DFT results

At the DD-PBE0 on HSE06 geometries level, a Cu dopant on a B site in boron nitride (space group F-43m) (charge -1, spin 1/2, about Cs symmetry, nucleus: Cu with 4 N at 1.81 to 1.82 Å, part of the defect and with the most spin) (remark: transition-metal guests' couplings missed their lab check; the orbital term is left out, and may be large) shows a dipolar ⁶³Cu hyperfine coupling A_dip (A∥ = A_iso + 2A_dip) of -166 MHz. At the r²SCAN on HSE06 geometries level, a Cu dopant on a La site in hexagonal lanthana (space group P-3m1) (charge -1, spin 1/2, about Cs symmetry, nucleus: Cu with 4 O at 1.93 to 2.12 Å and 2 La at 3.20 Å, part of the defect and with the most spin) (remark: transition-metal guests' couplings missed their lab check; the orbital term is left out, and may be large) shows a dipolar ⁶³Cu hyperfine coupling A_dip (A∥ = A_iso + 2A_dip) of -227 MHz.